1. TiTaN3 (Cmcm), (001) surface: PBEsol WF 3.92 eV
2. Ag3Pb2Ge3P6 (I-43m), (100) surface: r2SCAN E_surf 0.90 J m-2
3. CdAgBa3S3F3 (No. 115): r2SCAN net magnetic moment μ 0.00 Bohr magnetons per atom
4. LuLi6N3 (No. 166): HSE06 ΔH_f -0.61 eV per atom
5. Hf4KSi6Te2 (No. 65): r²SCAN+rVV10 ΔH_f -0.74 eV per atom
6. V5Mn4FeCu2 (Pmma), (001) surface, slab: large: learned potential, on a structure that it relaxed and DFT didn't machine-learning force field (MLFF) adsorption energy ΔE_ads of H at a geometry relaxed only with the MLFF -0.26 eV, machine-learning force field (MLFF) adsorption energy ΔE_ads of S at a geometry relaxed only with the MLFF -1.34 eV, E_ads(H) − E_ads(S) from an MLIP (MLIP-relaxed structure, no DFT relaxation) 1.07 eV
7. YOBr (No. 59): r2SCAN ΔH_f -3.17 eV per atom
8. Zr3Hf2Si3 (No. 193): r2SCAN theoretical density 7.85 g/cc, atomization energy per atom 6.32 eV per atom, D(E_F) 0.408 per eV per atom